Calculated properties

Task: estimate the DFT (r2SCAN) result for neutral V_Ga in Ga2MnTa (P4/mmm) (32-atom supercell, referenced to the pure elements).
Answer: energy of formation 1.91 eV

Task: estimate the DFT (r2SCAN) result for neutral Ti_Al in AlCoTi (Cmcm) (36-atom supercell, referenced to the pure elements).
Answer: energy of formation 0.96 eV

Task: estimate the hybrid DFT (HSE06) result for a neutral Ru vacancy (site 1 of 2) in ScBiRu2O6 (R3) (30-atom cell, from the pure elements) (remark: doubtful: it includes the strain energy of another functional's geometry).
Answer: energy of formation 0.75 eV

Task: estimate the mBEEF result for neutral F_i in HfSe4Ti (Imma) (24-atom supercell, referenced to the pure elements) (remark: doubtful: it includes the strain energy of another functional's geometry).
Answer: energy of formation -0.15 eV

Q: What does hybrid DFT (HSE06) give for a neutral Ir vacancy in V3Ir (Fm-3m) (32-atom cell, V-rich) (remark: doubtful: it includes the strain energy of another functional's geometry)?
A: The energy of formation is 3.26 eV.

Q: What does hybrid DFT (HSE06) give for neutral V_Zn (site 1 of 2) in TiZn4Zr5 (P4/mmm) (40-atom supercell, referenced to the pure elements) (remark: doubtful: it includes the strain energy of another functional's geometry)?
A: The energy of formation is 1.98 eV.

Task: estimate the optB88-vdW result for neutral Te_i in HfSe6Te2Zr3 (P3m1) (36-atom supercell, referenced to the pure elements) (remark: doubtful: it includes the strain energy of another functional's geometry).
Answer: energy of formation 2.64 eV

Q: What does r²SCAN+D3(BJ) give for neutral Al_In (site 2 of 2) in Al2Ga3In3P8 (Pmm2) (64-atom supercell, referenced to the pure elements)?
A: The energy of formation is -0.85 eV.

Q: What does DFT-LDA give for neutral Li_i in Ca3STe2 (P-3m1) (24-atom supercell, referenced to the pure elements) (remark: doubtful: it includes the strain energy of another functional's geometry)?
A: The energy of formation is 0.22 eV.

Q: What does SevenNet-l3i5 (machine-learned potential) give for a neutral Sc vacancy (site 1 of 2) in Sc2TaNbO8 (C2) (24-atom cell, from the pure elements)?
A: The energy of formation is 12.99 eV.

Q: What does PET-MAD-S 1.6 (machine-learned potential) give for neutral Li_i in Hg3SSe7Zn5 (Pm) (32-atom supercell, referenced to the pure elements)?
A: The energy of formation is -1.06 eV.

Q: What does SevenNet-0 (machine-learned potential) give for a neutral Ar interstitial in Ca4AuZn (P4/mmm) (24-atom cell, from the pure elements)?
A: The energy of formation is 0.46 eV.

Task: estimate the SevenNet-l3i5 (machine-learned potential) result for neutral V_Bi in Ag2BiCs4P (Amm2) (32-atom supercell, referenced to the pure elements).
Answer: energy of formation 1.65 eV

Q: What does r²SCAN+D3(BJ)-ATM give for a neutral S vacancy (next to 2 Sn and 1 Zr) in ZrSnS4 (C2/m) (36-atom cell, from the pure elements)?
A: The energy of formation is 2.82 eV.

Task: estimate the DFT-LDA result for neutral H_i in CsGeIO6 (P312) (27-atom supercell, referenced to the pure elements) (remark: doubtful: it includes the strain energy of another functional's geometry).
Answer: energy of formation -0.42 eV

Task: estimate the DFT (PBEsol) result for neutral V_Ca in Ca4Mg (I4/m) (25-atom host supercell, Ca-rich regime).
Answer: energy of formation 1.04 eV

Task: estimate the PET-MAD-S 1.6 (machine-learned potential) result for neutral V_As (site 1 of 2) in As6La5Y (C2/m) (36-atom supercell, referenced to the pure elements).
Answer: energy of formation 3.34 eV

Task: estimate the DFT (PBEsol) result for a neutral Ti vacancy (14-fold site) in Ti5Si3 (I4/mcm) (32-atom cell, Si-rich).
Answer: energy of formation 1.88 eV

Task: estimate the DFT (PBEsol) result for neutral Ba_Sr in BaS3Sr2 (P-3m1) (24-atom supercell, referenced to the pure elements).
Answer: energy of formation 0.21 eV

Task: estimate the hybrid DFT (HSE06) result for neutral Y_i in AlCuMg3PdY3 (P3) (27-atom supercell, referenced to the pure elements) (remark: doubtful: it includes the strain energy of another functional's geometry).
Answer: energy of formation 2.83 eV

Q: What does DFT-LDA give for neutral V_N in MoN3Ta2 (P-62m) (36-atom supercell, referenced to the pure elements) (remark: doubtful: it includes the strain energy of another functional's geometry)?
A: The energy of formation is 3.48 eV.

Q: What does hybrid DFT (HSE06) give for neutral V_La (14-fold site) in Ge2La5Sn (Fmmm) (32-atom supercell, referenced to the pure elements) (remark: doubtful: it includes the strain energy of another functional's geometry)?
A: The energy of formation is 1.20 eV.

Q: What does MACE-MPA-0 (machine-learned potential) give for a neutral Hg-on-Zn antisite (site 1 of 5) in CdHgZn5Te7 (R3m) (42-atom cell, from the pure elements)?
A: The energy of formation is 0.65 eV.

Task: estimate the PET-OMat-S (machine-learned potential) result for neutral V_K (16-fold site) in As4K7Ta (Pmn21) (24-atom supercell, referenced to the pure elements).
Answer: energy of formation 0.74 eV

Q: What does hybrid DFT (HSE06) give for a neutral Se vacancy (next to 1 Ag) in CaLaAgSe3 (P21/m) (24-atom cell, from the pure elements) (remark: doubtful: it includes the strain energy of another functional's geometry)?
A: The energy of formation is 3.51 eV.

Task: estimate the hybrid DFT (HSE06) result for neutral In_Al in Al2GaInP4 (Pmm2) (64-atom supercell, referenced to the pure elements) (remark: doubtful: it includes the strain energy of another functional's geometry).
Answer: energy of formation 0.88 eV

Q: What does r²SCAN+SOC give for a neutral C vacancy (next to 1 Ge and 3 Si) in GeSi3C (Cm) (40-atom cell, from the pure elements)?
A: The energy of formation is -0.94 eV.

Q: What does r²SCAN+D3(BJ) give for a neutral Al vacancy (site 3 of 3) in Ga3Al4BN8 (Cm) (32-atom cell, from the pure elements) (remark: doubtful: the cell, or its vacuum, may be too small for this result)?
A: The energy of formation is 8.14 eV.

Task: estimate the PET-OMAD-S (machine-learned potential) result for neutral C_S in CNS2Y4 (P-3m1) (32-atom supercell, referenced to the pure elements).
Answer: energy of formation 5.19 eV

Task: estimate the MACE-MPA-0+D3(BJ) (machine-learned potential) result for neutral V_Co in BiCo2GaNb2 (I-42d) (24-atom supercell, referenced to the pure elements).
Answer: energy of formation 2.04 eV

Task: estimate the PET-OMat-S (machine-learned potential) result for neutral V_Zr (next to 2 Ni and 10 Si) in NiSi3Zr2 (Fmmm) (24-atom supercell, referenced to the pure elements).
Answer: energy of formation 3.64 eV

Task: estimate the optB88-vdW result for neutral V_Mo (site 3 of 3) in a sheet of Mo3NbS8 (36-atom supercell, referenced to the pure elements) (remark: doubtful: it includes the strain energy of another functional's geometry).
Answer: energy of formation 6.38 eV